Computed values

Compound, Symmetry, Case, Method, Remark, Result
Al₆Re, "Cmcm, orthorhombic", "nitrogen–vacancy complex (Nᵢ–V_Al), vacancy on the 8e Al site, in a hole beside the vacant site", RPBE + defect scattering theory, "not checked against measurements; only the initial slope, as a whole at.% may add far less; another form may be the real one", residual resistivity in the dilute limit (averaged over directions) 94.2 μΩ cm per at.%
o-ZrO₂ (Pca2_1) anion-codoped with N (3.12% of the anion sites) and Cl (3.12% of the anion sites), -, "mechanically free, Zr₃₂O₆₀N₂Cl₂ cell, homogeneous polarization reversal along the pathway through the tetragonal polymorph", r2SCAN+rVV10, not checked against measurements, "switching barrier 76.4 meV per formula unit; energy of the reversed state relative to the start, with the dopants left in place 8.1 meV per formula unit; spontaneous polarization (half the charge switched along c) 51.4 μC/cm²"